Formula, Symmetry, System, Method, Remark, Uniaxial stress (tension positive) [GPa]
monoclinic AuAgSn₃, C2, uniaxial [100] strain of +4.5%, SevenNet-l3i5 (machine-learned potential), -, 0.886
tetragonal MnFe₃PdNi₃, P4mm, uniaxial [110] strain of +1%, GGA-PBE, -, 1.243
Au4InBi, R3, +3% uniaxial strain along [0001], LDA, -, 1.849
orthorhombic Pb₃CdSeTe₃, Pmmm, uniaxial [010] strain of -3.6%, LDA, -, -5.543
AuCuSn2, P-3m1, +2.4% uniaxial strain along [0001], GGA-PBEsol, doubtful, 2.863
stannite Cu2HgSnSe4, I-42m, "+4.5% uniaxial strain along [001], other dimensions held", GGA-PBEsol, doubtful, 3.219
willemite-II Si₃N₄, I-43d, "uniaxial ε_[111] = +2.4%, ε_⊥ = 0", GGA-PBE, -, 12.06
tetragonal Pt₂CuAl, P4/mmm, uniaxial [110] strain of +3%, LDA, doubtful, 6.706
RuCuAl4, P21/m, -3% uniaxial strain along [001], GGA-PBEsol, doubtful, -3.482
delafossite AgAlO₂, R-3m, uniaxial [0001] strain of -3.6%, GGA-PBEsol, -, -18.40
TiCuAl2, Imm2, "+4.5% uniaxial strain along [010], other dimensions held", GGA-PBE, doubtful, 8.690
tetragonal Pb₂SSe, P4/nmm, uniaxial [001] strain of -1.6%, GGA-PBEsol, -, -2.541
monoclinic BaSrHfTiO₆, Cm, uniaxial [001] strain of +2%, GGA-PBE, -, 4.720
rhombohedral LaYAl₂O₆, R32, uniaxial [11-20] strain of +2.4%, PET-MAD-S 1.6+D3(BJ) (machine-learned potential), -, 7.420
monoclinic Ge₃Si₃N₈, Pm, uniaxial [100] strain of +3%, GGA-PBE, -, 7.412
monoclinic PtNi₄Zn₅, C2/m, uniaxial [100] strain of -1.5%, GGA-PBE, -, -1.610
orthorhombic Ge₂Si, Pmn2₁, uniaxial [001] strain of -1.5%, LDA, -, -1.573
Cu2InAlO4, P-6m2, "+2% uniaxial strain along [0001], other dimensions held", GGA-PBEsol, -, 8.536
HgBa2CuO4, P4/mmm, +1.5% uniaxial strain along [100], GGA-PBEsol, doubtful, 1.606
trigonal SiGe₇, P3m1, uniaxial [0001] strain of -4.5%, GGA-PBEsol, -, -6.721
YBCO (YBa2Cu3O7), -, +2% uniaxial strain along [100], r²SCAN, -, 2.874
NaCl-type SnSb, -, uniaxial [111] strain of +2%, GGA-PBE, doubtful, 0.465
hexagonal MgAu₂Al, P6₃/mmc, uniaxial [0001] strain of -1%, GGA-PBE, -, -1.511
hexagonal HfZrNi₆, P-6m2, "uniaxial ε_[11-20] = +3%, ε_⊥ = 0", GGA-PBE, doubtful, 7.565